| Compound | Symmetry | Case | Theory | Remark | Result |
|---|---|---|---|---|---|
| tetragonal cesium superoxide | - | ε$_{biax}$ = +1% in the (001) plane | GGA-PBEsol | - | density of states within about 0.2 eV of the Fermi level 2.187 states/eV per atom; mean Fermi velocity 1.011 10⁵ m/s; energy relative to the unstrained cell 0.716 meV/atom; mean in-plane stress, positive in tension 0.517 GPa |
| ordered Sn$_{0.25}$Si$_{0.25}$Ge$_{0.5}$ | Pm | -1% axial strain in the [001] direction | GGA-PBEsol | - | volume 24.5 Å³ per atom |
| MoSSe | - | freestanding sheet, in-plane ε$_{xx}$ = ε$_{yy}$ = +2% | rSCAN | doubtful | ionization potential 5.40 eV |
| Nb2AlC MAX phase | P63/mmc | - | GGA-PBEsol | - | elastic constant C33 311.5 GPa; elastic constant C44 149.6 GPa |